monoclinic ZrO2, defect pair of substitutional fluorine on the oxygen site and substitutional chlorine on the oxygen site (FO–ClO), charge +1, spin 1/2, on the O site with 3 Zr at a mean 2.09 Å and the O site with 3 Zr at a mean 2.09 Å, about C1 symmetry, nucleus: Zr with 7 O at 2.05 to 2.28 Å, 3.18 Å from the atom with the most spin; PBEsol on HSE06 geometries (remark: hardly checked against measurements for such a metal; much of the isotropic part may be the PAW potential's error; the isotropic part is numerically unsure by about 3 MHz; the orbital term is left out, and may be large; the isotropic part lacks core polarization); isotropic ⁹¹Zr hyperfine coupling a: 18.1 MHz
HfZrO4 in Pc, W on Hf's site next to interstitial H, polar orthorhombic phase, Hf and Zr in alternate (001) planes, charge -2, spin 1/2, about C1 symmetry, nucleus: Zr with 7 O at 2.03 to 2.35 Å, 3.76 Å from the atom with the most spin; PBEsol on HSE06 geometries (remark: hardly checked against measurements for such a metal; the isotropic part is numerically unsure by about 3 MHz; the isotropic part lacks core polarization); isotropic ⁹¹Zr hyperfine coupling a: -8.70 MHz